{"formula": "bare a-Al2O3 slab", "case": "reaction Al* + 3 HCl(g) + PMe3(g) → Al vacancy holding 3 H + AlCl3(PMe3)(g) at a top Al atom (originally bonded to 3 O), 1.11 nm² cell", "xc": "HSE06-D3(BJ)//r²SCAN+rVV10", "remark": "not checked against measurements; one patch of a glass that a learned potential made", "overall reaction energy, normalized per atom removed [eV]": -3.75}
{"formula": "a-InGaZnO (In:Ga:Zn = 2:1:2)", "case": "O atom (bonded to 4 In; 2.96 Å from the defect) at interstitial H (charge -1; as a hydroxyl; nearest metals Ga at 2.3 Å, In at 2.4 Å, Zn at 2.7 Å, In at 2.7 Å and Zn at 2.8 Å)", "xc": "r2SCAN", "remark": "not checked against measurements; a learned potential made the glass; it may ionize in a larger cell; metals trap two of the electrons, and in HSE06 such forms are almost never as stable as charge +1; without the cell's charged background, about 0.2 eV higher per unit of positive charge; with the core hole its sign may differ", "initial-state O 1s binding energy relative to the average for oxygen in the defect-free film [eV]": 0.48, "initial-state contribution to the O 1s binding energy shift, referenced to the same atom with no defect present [eV]": -0.18}
{"formula": "adsorbed SiH3 on the Si-terminated (111) surface of C54-phase TiSi2 at a preadsorbed Si coverage of 17.6 atoms nm⁻²", "case": "1.36 nm² cell", "xc": "rev-vdW-DF2", "remark": "the surface itself rearranges; the layer rearranges into a lower form than its reference; the layer has a lower arrangement that the search missed; the search may have missed a lower arrangement of the layer", "shortest Si_ads–Si_surf distance [angstrom]": 2.35, "internal Si-H bond length of the adsorbate [angstrom]": 1.50}
{"formula": "biaxially strained H-covered Si(001)-(2×1), ε = +3.0%", "case": "reaction Ge2H6(g) + H* → GeH3* + GeH4(g) (exchange with a surface group; the molecule's Ge atom gives one of its own H atoms to the leaving group, and takes the surface's) at a surface Si atom, 2.51 nm² cell", "xc": "ωB97M-V//r²SCAN+rVV10 with a CCSD(T) cluster correction", "remark": "not checked against measurements", "ΔE_ads before reaction (negative if bound) [eV]": -0.52, "energy of reaction between isolated reactants and isolated products [eV]": -0.17, "ΔE_rxn from the separated reactants to the adsorbed products, prior to desorption [eV]": -0.39, "energy of desorption of the gaseous product [eV]": 0.22}
{"formula": "N dopant at the O site of amorphous In-Ga-O with cation ratio In:Ga = 1:2", "case": "at an O site originally bonded to Ga at 1.78 Å, In at 2.05 Å, In at 2.12 Å", "xc": "HSE06 (relaxed in HSE06)", "remark": "a learned potential made the glass; not checked against measurements, and a related check on crystals missed; one site in one model; includes a lasting rearrangement of the glass", "effective correlation energy U [eV]": 1.61}
{"formula": "densified a-SiO2", "case": "reaction Si-O + H2O → Si-OH + H-O of one molecule with one Si-O bond, at one 1.63 Å bond picked as typical, with the attacked Si bonded to 4 O, and the leaving O to 2 Si at an angle of 131° to the bond, in the product", "xc": "r²SCAN+rVV10", "remark": "the glass is a bond-switching model; the attacked bond doesn't fully break", "distance between the attacked Si and the leaving O [angstrom]": 1.89, "distance between the attacked Si and the O of the molecule [angstrom]": 1.69, "internuclear distance r from the transferred H to the O of the attacking molecule [angstrom]": 3.22, "separation between the departing oxygen and the hydrogen being transferred [angstrom]": 1.00}
{"formula": "TS3 (Ga(OH)2(H2O)-AsH2 + H3PO4, Ga–As cleavage path, GaAs cluster model, aq.)", "case": "1 further explicit water, etchant at 1 mol/L, a path on which the metal first binds the new group; at this point: Ga-As breaks", "xc": "ωB97M-V/SMD//B3LYP-D4", "Ga–As(leaving group) Wiberg bond index": 0.28, "IAO-derived charge of the gallium center [e]": 1.30, "IAO atomic charge on the departing As atom [e]": 0.23}
{"formula": "CCHCHC on the (110) surface of molybdenum", "xc": "rev-vdW-DF2", "q_ads (Bader) [e]": -1.84, "work function change upon adsorption at one adsorbate per 1.12 nm² [eV]": -0.19, "largest harmonic frequency of the adsorbed species [cm-1]": 3028}
{"formula": "amorphous WO3 with 4.1 OH per nm² (a model of tungsten's native oxide)", "case": "reaction O-H* + Ru(C6H6)(chd) → O-Ru(C6H6)(chd·H)* (Ru(C6H6)(chd) = (benzene)(1,3-cyclohexadiene)ruthenium), 1.46 nm² cell", "xc": "optB88-vdW//r²SCAN+rVV10", "remark": "not checked against measurements; one patch of a glass that a learned potential made", "reaction energy from the separated reactants to the adsorbed products [eV]": -1.37}
{"formula": "GaAs", "sg": "F-43m", "case": "interstitial Na at the intrinsic stacking fault on (111), charge +1", "xc": "PBEsol on rescaled r²SCAN geometries (VASP)", "remark": "not checked against measurements; uncertain by about 0.005 eV from the potential step across the fault", "minimum segregation energy over sites in the planar fault, for the side of the polar fault on which the defect has the lower energy, negative if bound to the fault [eV]": -0.427}
{"formula": "the aqueous cleavage of the Ge-Ge bond of Ge(GeH3)(OH)2-GeH3 (a cluster model of germanium) by HF", "case": "3 further explicit waters, etchant at 1 mol/L, associative path", "xc": "LC-ωPBE-D3(BJ)/SMD//B3LYP-D4", "remark": "this method missed its lab check", "Gibbs free energy of association of the separated reactants into the reactant complex at 25 °C [kJ mol⁻¹]": 11.0, "free energy of intermediate 1 (adduct) at 25 °C with respect to the separated reactants [kJ mol⁻¹]": 59.5, "ΔG(TS2, Ge–Ge cleavage) vs. separated reactants at 25 °C [kJ mol⁻¹]": 145.7, "ΔG of the second intermediate vs. separated reactants (bond broken, new group bound to the center, 25 °C) [kJ mol⁻¹]": 139.8, "G_rel of the 3rd TS (2 H transfers, T = 25 °C, separated reactants as reference) [kJ mol⁻¹]": 140.0, "Gibbs free energy change from the separated reactants to the product complex at 25 °C [kJ mol⁻¹]": 0.1}
{"formula": "wurtzite Al0.67Sc0.33N doped with Ca on 18.8% of cation sites and charge-compensated by vacancies on 6.25% of the N sites", "case": "stress-free, one quasi-random Al23Sc16Ca9N45 cell", "xc": "HSE06 on r²SCAN+rVV10 geometries", "remark": "this method missed its lab check", "calculated band-gap energy (counting any defect levels) [eV]": 2.22}
{"formula": "Rh (elemental rhodium)", "sg": "#225", "case": "one bromine atom captured by a single vacancy, Br next to 12 Rh, including the vacancy's formation, Br taken from HBr with release of H2", "xc": "RPBE on rescaled r²SCAN geometries", "remark": "not checked against measurements", "solution energy E_sol excluding zero-point energy [eV]": 3.57, "dissolution energy with r2SCAN zero-point correction [eV]": 3.56}
{"formula": "the gas-phase dissociative ionization e⁻ + SiHFCl2 → SiHCl2 + F⁺ + 2 e⁻", "xc": "B2GP-PLYP-D3(BJ)//ωB97X-D3(BJ)", "remark": "not checked against measurements", "thermodynamic threshold energy at 0 K [eV]": 23.95}
{"formula": "B-Nb2O5", "sg": "C2/c", "case": "interstitial Si, with the pure elements as reservoirs", "xc": "r²SCAN with HSE06 band edges", "remark": "a lower state may be missing; not checked against measurements", "formation energy with the Fermi level at midgap [eV]": -6.38, "energetically most favorable charge state, Fermi level halfway between VBM and CBM [e]": 4}
{"formula": "a-InGaZnO (In:Ga:Zn = 3:2:1)", "case": "In atom (neighbours O at 2.05, 2.07, 2.11, 2.18, 2.58 and 2.58 Å; nearest metal In at 3.32 Å; 3.31 Å from the defect) at interstitial H (charge 0; as H on metal; nearest metals Zn at 1.7 Å, Zn at 2.3 Å, Ga at 2.9 Å, Ga at 3.2 Å and Ga at 3.3 Å)", "xc": "HSE06 on r²SCAN geometries", "remark": "a learned potential made the glass; the structure isn't a minimum in HSE06; this form is never the stable one in HSE06", "s-projected atomic spin population (PAW sphere) [electrons]": -0.001, "p contribution to the atom's net spin in its projector augmented-wave (PAW) sphere [electrons]": -0.001, "d-orbital spin population in the atom's PAW sphere [electrons]": 0.000}